Simulation summary

compound  symmetry  system  method  remark  result  experiment
AlCl3  R-3, no. 148  -  r2SCAN+D3(BJ)  -  minimum optical phonon frequency ω_min at the Γ point (imaginary modes negative) 120.9 cm⁻¹  -
AgCu2AlO4  I-42m, no. 121  -  r2SCAN meta-GGA  -  minimum optical phonon frequency ω_min at the Γ point (imaginary modes negative) 79.39 cm⁻¹  -
ScPb  Cmcm, no. 63  -  HSE06 hybrid DFT  -  minimum optical phonon frequency ω_min at the Γ point (imaginary modes negative) 35.91 cm⁻¹  -
CdZn2Te3  C222_1, no. 20  -  PET-OMat-S (machine-learned potential)  -  minimum optical phonon frequency ω_min at the Γ point (imaginary modes negative) 38.64 cm⁻¹; isotropic average of the lattice thermal conductivity tensor at 300 K 5.211 W/(m·K); Tr(κL)/3 at 300 K with zero isotopic mass variance 5.314 W/(m·K)  -
MgGeO3  P2_1/m, no. 11  -  r2SCAN+D3(BJ)  -  minimum optical phonon frequency ω_min at the Γ point (imaginary modes negative) 89.14 cm⁻¹  -
Cd3Ga2  P-3m1, no. 164  in the unit cell of Ag3Ga2  PET-OMat-S (machine-learned potential)  -  minimum optical phonon frequency ω_min at the Γ point (imaginary modes negative) 70.82 cm⁻¹  -
ZrMn2O6  P-31m, no. 162  pressure: 5 GPa  HSE06 hybrid DFT  not the ground state  minimum optical phonon frequency ω_min at the Γ point (imaginary modes negative) 209.6 cm⁻¹  -
In2BiSbS6  Pmn2_1, no. 31  -  MACE-MPA-0 (machine-learned potential)  -  minimum optical phonon frequency ω_min at the Γ point (imaginary modes negative) 13.70 cm⁻¹  -
CdB2GeO6  R-3  -  r2SCAN meta-GGA  -  minimum optical phonon frequency ω_min at the Γ point (imaginary modes negative) 142.2 cm⁻¹; relative permittivity εr (electronic contribution, averaged over directions) 3.410; isotropically averaged refractive index n(λ → ∞) 1.847; extraordinary minus ordinary refractive index -0.113  -
GaMoO4F  P4/nmm, no. 129  pressure: 12 GPa  HSE12s  -  minimum optical phonon frequency ω_min at the Γ point (imaginary modes negative) -141.6 cm⁻¹  -
ordered Sc0.25Ga0.25Al0.5N  Pm, no. 6  -  PET-OMat-S (machine-learned potential)  -  minimum optical phonon frequency ω_min at the Γ point (imaginary modes negative) 161.9 cm⁻¹  -
HfTaNi6  P-6m2, no. 187  -  PET-OMat-S (machine-learned potential)  -  minimum optical phonon frequency ω_min at the Γ point (imaginary modes negative) 94.39 cm⁻¹  -
Ir3Rh  Pm-3m  -  DFT (PBEsol)  -  minimum optical phonon frequency ω_min at the Γ point (imaginary modes negative) 144.4 cm⁻¹; electron-phonon interaction constant lambda 0.402; electron mean free path at 300 K 8.201 nm  -
Ga2AlP2Sb  I-4m2  at 3 GPa  DFT (PBEsol)  -  minimum optical phonon frequency ω_min at the Γ point (imaginary modes negative) 61.53 cm⁻¹; isotropic average of the lattice thermal conductivity tensor at 300 K 18.54 W/(m·K); basal-plane (⊥ c) lattice thermal conductivity at T = 300 K 21.59 W/(m·K); Tr(κL)/3 at 300 K with zero isotopic mass variance 18.84 W/(m·K)  -
ScRuRhGa  F-43m, no. 216  -  DFT-LDA  -  minimum optical phonon frequency ω_min at the Γ point (imaginary modes negative) 175.2 cm⁻¹  -
KNa2P  Pmmn  +0.75% biaxial strain in the (001) plane  HSE06 hybrid DFT  -  minimum optical phonon frequency ω_min at the Γ point (imaginary modes negative) 51.71 cm⁻¹  -
IrCuGa4  I422, no. 97  -  DFT (PBEsol)  -  minimum optical phonon frequency ω_min at the Γ point (imaginary modes negative) 90.59 cm⁻¹; 300 K lattice-scattering resistivity in the basal plane 26.62 μΩ cm; phonon contribution to the c-axis resistivity at 300 K 37.19 μΩ cm; electron-phonon interaction constant lambda 0.826; electron mean free path at 300 K 3.862 nm  -
Zr2TiPt  P4/mmm  -  PET-OMAD-S (machine-learned potential)  -  minimum optical phonon frequency ω_min at the Γ point (imaginary modes negative) 109.9 cm⁻¹  -
ordered TaTiGe0.5Si0.5  P4mm, no. 99  -  DFT (PBEsol)  -  minimum optical phonon frequency ω_min at the Γ point (imaginary modes negative) 83.65 cm⁻¹; 300 K lattice-scattering resistivity in the basal plane 14.05 μΩ cm; phonon contribution to the c-axis resistivity at 300 K 41.63 μΩ cm; electron-phonon interaction constant lambda 0.277; electron mean free path at 300 K 7.520 nm  -
GdCuO2  P63/mmc  at 3 GPa  PET-OMat-S (machine-learned potential)  -  minimum optical phonon frequency ω_min at the Γ point (imaginary modes negative) 40.71 cm⁻¹  -
ordered In0.5Al0.5Ge  P4/mmm, no. 123  in the unit cell of InAlSn2  r2SCAN meta-GGA  -  minimum optical phonon frequency ω_min at the Γ point (imaginary modes negative) -34.47 cm⁻¹  -
Ru5Ge  P-3m1  on the lattice of Fe5Ge  HSE06 hybrid DFT  -  minimum optical phonon frequency ω_min at the Γ point (imaginary modes negative) -135.8 cm⁻¹  -
CaCuO2  P4/mmm  +2% uniaxial strain along [100]  rev-vdW-DF2  -  minimum optical phonon frequency ω_min at the Γ point (imaginary modes negative) 92.94 cm⁻¹  -
Ge2N2O  Cmc2_1, no. 36  ε_[010] = -2%, uniaxial  r2SCAN meta-GGA  -  minimum optical phonon frequency ω_min at the Γ point (imaginary modes negative) 143.3 cm⁻¹; relative permittivity εr (electronic contribution, averaged over directions) 3.854; isotropically averaged refractive index n(λ → ∞) 1.963  Ge2N2O (phase not stated): refractive index 1.8 (film, GeO2 layer nitrided by long ammonia anneal)